Computed values

Formula & Space group & Functional & Remark & Energy of mixing from Zn3Ga5 and Zn3Al5 in the R-3m structure [meV/atom] \\
\hline
Zn₃Al₃Ga₂ & R3̄m, no. 166 & r²SCAN & doubtful: the cell and its end members may not have kept one structure & 6.792 \\